Computed values

Sc6As2Te3Se (C2/m) | r²SCAN | unscreened plasma energy of free electrons 3.01 eV | least unscreened plasma energy over polarisations 2.16 eV | lowest plasmon 17.17 eV | sunlight absorbed by an opaque piece 60 % | daylight through a 10 nm film 52 % | width of hyperbolic range 0.46 eV